DFT results

DFT (r2SCAN) predicts that the C54 TiSi₂(001)/wurtzite AlN(0001̄) (N-terminated) coincidence interface with Cl at a substitutional Ti site (substituting on the most compressed Ti site, one solute atom per 0.79 nm², matched at 4:9 surface cells, rotated by 0.1°, AlN strained by 2.5% and 1.9%, with a the shortest axis and c the longest) (remark: not checked against measurements; an idealized interface, with no sites tried inside the AlN; the solute relaxes over 1 Å off that site) has a segregation energy from substitutional solution in the TiSi₂ bulk (negative when the solute is bound) of -2.49 eV.
DFT-PBEsol predicts that Sn substituting for Si at the (113) twin boundary in C54 TiSi2 (one solute atom per 0.72 nm², with a the shortest axis and c the longest) (remark: not checked against measurements) has an E_seg,min (from a substitutional site in bulk TiSi₂, negative if bound) of -1.04 eV.